compound  case  method  remark  film energy relative to the polar orthorhombic phase (Pca2_1) film [meV per formula unit]
t-phase Hf0.5Zr0.5O2 (space group P42/nmc) with 6.25 cation% Si  on a (001) polar-phase template at -3% epitaxial strain, in its own energetically favored orientation, one Hf15Zr15Si2O64 quasirandom configuration  HSE06 on r2SCAN+rVV10 geometries  the same calculation in r2SCAN+rVV10 missed its lab check; the tetragonal cell is distorted, and is tetragonal only on average  -59.8
polar o-HfO2 with 3.12% of the cations replaced by Ba and 1.56% of the O sites left vacant as compensation  on a (001) polar-phase template at -1% epitaxial strain, in its own energetically favored orientation, one Hf31BaO63 quasirandom configuration  LDA  not checked against measurements  0.0
polar Pca2₁ phase of Hf0.5Zr0.5O2 with 6.25 cat.% Ge  on a (001) polar-phase template at -3% epitaxial strain, in its own energetically favored orientation, one Hf15Zr15Ge2O64 quasirandom configuration  PBEsol  not checked against measurements  -52.2
Mg-doped tetragonal (P42/nmc) Hf0.5Zr0.5O2 with Mg on 3.12% of cation sites and compensating vacancies on 1.56% of O sites  on a (111) polar-phase template at 0% epitaxial strain, in its own energetically favored orientation, one Zr16Hf15MgO63 quasirandom configuration  r²SCAN  the same calculation in r2SCAN+rVV10 missed its lab check  41.2